Calculations on C20H30Li2N2O12 [P-1] with r2SCAN+rVV10 yield an average volume per atom of 8.8 Å^3/atom.